* Tl2HSI [P4mm]: r2SCAN+SOC hole effective mass m_h* harmonically averaged over directions 0.416 m₀
* NiSn3N [Cmcm]: PBEsol+DMFT maximum long-time d-shell magnetic moment in the paramagnetic phase 0.041 μB, maximum instantaneous local moment of a d shell 0.958 μB, quasiparticle mass renormalization 1.087
* Cd2Mg2SeTe3 [Amm2]: PET-MAD-S 1.6 (machine-learned potential) (remark: without LO-TO splitting) highest-frequency Γ mode without LO–TO splitting 278 cm-1
* Cs2Sn2Cl5I [Amm2], +2% biaxial strain in the (001) plane: mBEEF cell volume per atom 39 Å³ per atom
* Ga2HgS2Se2 [C2]: DFT-r2SCAN minimum first-shell coordination distance d_min of Se 2.413 angstrom, longest center-to-vertex distance in the Se coordination polyhedron 2.655 angstrom
* Fe2SrBaC6 [Fm-3m], lattice parameters set to BaSrFe2O6 values: DFT-PBEsol average nearest-neighbor distance ⟨d_NN⟩ 2.078 angstrom, ⟨d_NN⟩ (C site, 2-fold coordination) 1.919 angstrom
* BaAg2SeTe [P3m1]: DFT-HSE06 computed bandgap 1.3 eV
* ScCdSe2 [P4/mmm]: DFT (LDA) cell volume per atom 21 Å³ per atom
* ZnMgSi2P4 [I-4]: HISS computed bandgap 2.3 eV
* NiRh4 [C2/m]: DFT-HSE06 total magnetic moment per atom 0.3 μB per atom
* Ag2CdI4 (silver tetraiodocadmate) [I-42m]: DFT-r2SCAN (remark: without LO-TO splitting) highest-frequency Γ mode without LO–TO splitting 141 cm-1
* MoCu2Au2 [P-3m1]: OFR2 cell volume per atom 15 Å³ per atom